First-principles data

Q: What does a learned potential, on a structure that the potential relaxed and DFT didn't give for Pd2LiGe (Cmmm)?
A: The volume of the MLFF-optimized structure without DFT optimization is 13.95 Å^3/atom, the energy of formation ΔEf from a machine-learned interatomic potential at the geometry optimized with that potential rather than DFT is -0.505 eV/atom and the MLIP energy above competing phases (MLIP-relaxed structure, no DFT relaxation) is 139 meV per atom.

Q: What does a learned potential, on a structure that the potential relaxed and DFT didn't give for MgCa3N (Pm-3m)?
A: The volume of the MLFF-optimized structure without DFT optimization is 24.94 Å^3/atom, the energy of formation ΔEf from a machine-learned interatomic potential at the geometry optimized with that potential rather than DFT is -0.442 eV/atom and the MLIP energy above competing phases (MLIP-relaxed structure, no DFT relaxation) is 61 meV per atom.

Q: What does a learned potential, on a structure that the potential relaxed and DFT didn't give for RuTcLi2P2 (P-4m2)?
A: The volume of the MLFF-optimized structure without DFT optimization is 15.16 Å^3/atom, the energy of formation ΔEf from a machine-learned interatomic potential at the geometry optimized with that potential rather than DFT is -0.590 eV/atom and the MLIP energy above competing phases (MLIP-relaxed structure, no DFT relaxation) is 85 meV per atom.

Q: What does a learned potential, on a structure that the potential relaxed and DFT didn't give for LiCuAl2 (P-3m1)?
A: The volume of the MLFF-optimized structure without DFT optimization is 14.47 Å^3/atom, the energy of formation ΔEf from a machine-learned interatomic potential at the geometry optimized with that potential rather than DFT is -0.206 eV/atom and the MLIP energy above competing phases (MLIP-relaxed structure, no DFT relaxation) is 3 meV per atom.

Q: What does a learned potential, on a structure that the potential relaxed and DFT didn't give for Be4ScLi (Cmmm)?
A: The volume of the MLFF-optimized structure without DFT optimization is 11.44 Å^3/atom, the energy of formation ΔEf from a machine-learned interatomic potential at the geometry optimized with that potential rather than DFT is -0.022 eV/atom and the MLIP energy above competing phases (MLIP-relaxed structure, no DFT relaxation) is 132 meV per atom.

Task: estimate the a learned potential, on a structure that the potential relaxed and DFT didn't result for Na2Ge2O5 (P4/nmm).
Answer: volume of the MLFF-optimized structure without DFT optimization 11.89 Å^3/atom, energy of formation ΔEf from a machine-learned interatomic potential at the geometry optimized with that potential rather than DFT -2.018 eV/atom and MLIP energy above competing phases (MLIP-relaxed structure, no DFT relaxation) 45 meV per atom

Task: estimate the a learned potential, on a structure that the potential relaxed and DFT didn't result for PdCuBe3B (R3m).
Answer: volume of the MLFF-optimized structure without DFT optimization 8.86 Å^3/atom, energy of formation ΔEf from a machine-learned interatomic potential at the geometry optimized with that potential rather than DFT -0.181 eV/atom and MLIP energy above competing phases (MLIP-relaxed structure, no DFT relaxation) 100 meV per atom

Q: What does a learned potential, on a structure that the potential relaxed and DFT didn't give for Cd3Pd2Y (P6/mmm)?
A: The volume of the MLFF-optimized structure without DFT optimization is 20.00 Å^3/atom, the energy of formation ΔEf from a machine-learned interatomic potential at the geometry optimized with that potential rather than DFT is -0.501 eV/atom and the MLIP energy above competing phases (MLIP-relaxed structure, no DFT relaxation) is 71 meV per atom.

Q: What does a learned potential, on a structure that the potential relaxed and DFT didn't give for Li3BaCu2Al2 (R-3m)?
A: The volume of the MLFF-optimized structure without DFT optimization is 20.12 Å^3/atom, the energy of formation ΔEf from a machine-learned interatomic potential at the geometry optimized with that potential rather than DFT is -0.057 eV/atom and the MLIP energy above competing phases (MLIP-relaxed structure, no DFT relaxation) is 109 meV per atom.

Q: What does a learned potential, on a structure that the potential relaxed and DFT didn't give for Sn2K2O5 (Pnma)?
A: The volume of the MLFF-optimized structure without DFT optimization is 14.80 Å^3/atom, the energy of formation ΔEf from a machine-learned interatomic potential at the geometry optimized with that potential rather than DFT is -1.781 eV/atom and the MLIP energy above competing phases (MLIP-relaxed structure, no DFT relaxation) is 171 meV per atom.

Q: What does a learned potential, on a structure that the potential relaxed and DFT didn't give for ZnBaF (R-3m)?
A: The volume of the MLFF-optimized structure without DFT optimization is 24.37 Å^3/atom, the energy of formation ΔEf from a machine-learned interatomic potential at the geometry optimized with that potential rather than DFT is -2.073 eV/atom and the MLIP energy above competing phases (MLIP-relaxed structure, no DFT relaxation) is 130 meV per atom.

Q: What does a learned potential, on a structure that the potential relaxed and DFT didn't give for BeZnB2O5 (P2_1/c)?
A: The volume of the MLFF-optimized structure without DFT optimization is 9.04 Å^3/atom, the energy of formation ΔEf from a machine-learned interatomic potential at the geometry optimized with that potential rather than DFT is -2.610 eV/atom and the MLIP energy above competing phases (MLIP-relaxed structure, no DFT relaxation) is 47 meV per atom.

Q: What does a learned potential, on a structure that the potential relaxed and DFT didn't give for InMgLi (Pmma)?
A: The volume of the MLFF-optimized structure without DFT optimization is 20.86 Å^3/atom, the energy of formation ΔEf from a machine-learned interatomic potential at the geometry optimized with that potential rather than DFT is -0.170 eV/atom and the MLIP energy above competing phases (MLIP-relaxed structure, no DFT relaxation) is 71 meV per atom.

Task: estimate the a learned potential, on a structure that the potential relaxed and DFT didn't result for Al3Be2Ca (P6/mmm).
Answer: volume of the MLFF-optimized structure without DFT optimization 16.34 Å^3/atom, energy of formation ΔEf from a machine-learned interatomic potential at the geometry optimized with that potential rather than DFT -0.030 eV/atom and MLIP energy above competing phases (MLIP-relaxed structure, no DFT relaxation) 139 meV per atom

Task: estimate the a learned potential, on a structure that the potential relaxed and DFT didn't result for AlMgCa (Pnma).
Answer: volume of the MLFF-optimized structure without DFT optimization 25.74 Å^3/atom, energy of formation ΔEf from a machine-learned interatomic potential at the geometry optimized with that potential rather than DFT -0.169 eV/atom and MLIP energy above competing phases (MLIP-relaxed structure, no DFT relaxation) 50 meV per atom

Q: What does a learned potential, on a structure that the potential relaxed and DFT didn't give for Hf5O7F6 (Pmma)?
A: The volume of the MLFF-optimized structure without DFT optimization is 13.52 Å^3/atom, the energy of formation ΔEf from a machine-learned interatomic potential at the geometry optimized with that potential rather than DFT is -3.911 eV/atom and the MLIP energy above competing phases (MLIP-relaxed structure, no DFT relaxation) is 55 meV per atom.

Task: estimate the a learned potential, on a structure that the potential relaxed and DFT didn't result for NbBeGa2 (I4/mmm).
Answer: volume of the MLFF-optimized structure without DFT optimization 14.16 Å^3/atom, energy of formation ΔEf from a machine-learned interatomic potential at the geometry optimized with that potential rather than DFT -0.226 eV/atom and MLIP energy above competing phases (MLIP-relaxed structure, no DFT relaxation) 127 meV per atom

Task: estimate the a learned potential, on a structure that the potential relaxed and DFT didn't result for ordered K0.5Li1.5Bi (P6_3/mmc).
Answer: volume of the MLFF-optimized structure without DFT optimization 26.53 Å^3/atom, energy of formation ΔEf from a machine-learned interatomic potential at the geometry optimized with that potential rather than DFT -0.491 eV/atom and MLIP energy above competing phases (MLIP-relaxed structure, no DFT relaxation) 71 meV per atom

Task: estimate the a learned potential, on a structure that the potential relaxed and DFT didn't result for SrPd2Zn2 (I4/mmm).
Answer: volume of the MLFF-optimized structure without DFT optimization 19.71 Å^3/atom, energy of formation ΔEf from a machine-learned interatomic potential at the geometry optimized with that potential rather than DFT -0.547 eV/atom and MLIP energy above competing phases (MLIP-relaxed structure, no DFT relaxation) 60 meV per atom

Q: What does a learned potential, on a structure that the potential relaxed and DFT didn't give for SnAlLu (Cmcm)?
A: The volume of the MLFF-optimized structure without DFT optimization is 22.32 Å^3/atom, the energy of formation ΔEf from a machine-learned interatomic potential at the geometry optimized with that potential rather than DFT is -0.480 eV/atom and the MLIP energy above competing phases (MLIP-relaxed structure, no DFT relaxation) is 68 meV per atom.

Q: What does a learned potential, on a structure that the potential relaxed and DFT didn't give for Li2Si4O9 (R-3)?
A: The volume of the MLFF-optimized structure without DFT optimization is 13.72 Å^3/atom, the energy of formation ΔEf from a machine-learned interatomic potential at the geometry optimized with that potential rather than DFT is -3.025 eV/atom and the MLIP energy above competing phases (MLIP-relaxed structure, no DFT relaxation) is 40 meV per atom.

Q: What does a learned potential, on a structure that the potential relaxed and DFT didn't give for CaLu3Sb2O4 (Amm2)?
A: The volume of the MLFF-optimized structure without DFT optimization is 19.30 Å^3/atom, the energy of formation ΔEf from a machine-learned interatomic potential at the geometry optimized with that potential rather than DFT is -2.805 eV/atom and the MLIP energy above competing phases (MLIP-relaxed structure, no DFT relaxation) is 152 meV per atom.

Q: What does a learned potential, on a structure that the potential relaxed and DFT didn't give for Pt2Li3B (P4/mbm)?
A: The volume of the MLFF-optimized structure without DFT optimization is 11.55 Å^3/atom, the energy of formation ΔEf from a machine-learned interatomic potential at the geometry optimized with that potential rather than DFT is -0.349 eV/atom and the MLIP energy above competing phases (MLIP-relaxed structure, no DFT relaxation) is 119 meV per atom.

Task: estimate the a learned potential, on a structure that the potential relaxed and DFT didn't result for KZr3AsS4 (Pmma).
Answer: volume of the MLFF-optimized structure without DFT optimization 24.19 Å^3/atom, energy of formation ΔEf from a machine-learned interatomic potential at the geometry optimized with that potential rather than DFT -1.649 eV/atom and MLIP energy above competing phases (MLIP-relaxed structure, no DFT relaxation) 49 meV per atom

Task: estimate the a learned potential, on a structure that the potential relaxed and DFT didn't result for BeCuMgP2 (P3m1).
Answer: volume of the MLFF-optimized structure without DFT optimization 14.92 Å^3/atom, energy of formation ΔEf from a machine-learned interatomic potential at the geometry optimized with that potential rather than DFT -0.362 eV/atom and MLIP energy above competing phases (MLIP-relaxed structure, no DFT relaxation) 129 meV per atom

Q: What does a learned potential, on a structure that the potential relaxed and DFT didn't give for Ir9Ni8Y2 (R-3m)?
A: The volume of the MLFF-optimized structure without DFT optimization is 14.49 Å^3/atom, the energy of formation ΔEf from a machine-learned interatomic potential at the geometry optimized with that potential rather than DFT is -0.198 eV/atom and the MLIP energy above competing phases (MLIP-relaxed structure, no DFT relaxation) is 98 meV per atom.

Task: estimate the a learned potential, on a structure that the potential relaxed and DFT didn't result for AlRhSi (F-43m).
Answer: volume of the MLFF-optimized structure without DFT optimization 15.45 Å^3/atom, energy of formation ΔEf from a machine-learned interatomic potential at the geometry optimized with that potential rather than DFT -0.596 eV/atom and MLIP energy above competing phases (MLIP-relaxed structure, no DFT relaxation) 165 meV per atom

Q: What does a learned potential, on a structure that the potential relaxed and DFT didn't give for NaSb7Te2 (R-3m)?
A: The volume of the MLFF-optimized structure without DFT optimization is 29.42 Å^3/atom, the energy of formation ΔEf from a machine-learned interatomic potential at the geometry optimized with that potential rather than DFT is -0.110 eV/atom and the MLIP energy above competing phases (MLIP-relaxed structure, no DFT relaxation) is 93 meV per atom.

Q: What does a learned potential, on a structure that the potential relaxed and DFT didn't give for Ir3PtBe2 (P4/mmm)?
A: The volume of the MLFF-optimized structure without DFT optimization is 11.90 Å^3/atom, the energy of formation ΔEf from a machine-learned interatomic potential at the geometry optimized with that potential rather than DFT is -0.414 eV/atom and the MLIP energy above competing phases (MLIP-relaxed structure, no DFT relaxation) is 65 meV per atom.

Task: estimate the a learned potential, on a structure that the potential relaxed and DFT didn't result for BiSn4TlBa2 (R-3m).
Answer: volume of the MLFF-optimized structure without DFT optimization 32.64 Å^3/atom, energy of formation ΔEf from a machine-learned interatomic potential at the geometry optimized with that potential rather than DFT -0.504 eV/atom and MLIP energy above competing phases (MLIP-relaxed structure, no DFT relaxation) 42 meV per atom

Q: What does a learned potential, on a structure that the potential relaxed and DFT didn't give for GaInPd3Li3Ge4 (Pbam)?
A: The volume of the MLFF-optimized structure without DFT optimization is 15.93 Å^3/atom, the energy of formation ΔEf from a machine-learned interatomic potential at the geometry optimized with that potential rather than DFT is -0.438 eV/atom and the MLIP energy above competing phases (MLIP-relaxed structure, no DFT relaxation) is 43 meV per atom.

Q: What does a learned potential, on a structure that the potential relaxed and DFT didn't give for Hg3SnF6 (Pbca)?
A: The volume of the MLFF-optimized structure without DFT optimization is 19.97 Å^3/atom, the energy of formation ΔEf from a machine-learned interatomic potential at the geometry optimized with that potential rather than DFT is -1.817 eV/atom and the MLIP energy above competing phases (MLIP-relaxed structure, no DFT relaxation) is 41 meV per atom.